DFT results

CoAg2Al2 (space group I4mm) was studied in DFT-PBEsol (remark: without LO-TO splitting), where its top zone-centre optical mode equals 317 cm-1.
CaIr2GaSi (space group P4/nmm, #129) was studied in r2SCAN+SOC, where its near-Fermi-level density of states (DOS, window half-width ≈ 0.2 eV) equals 0.312 states/eV per atom.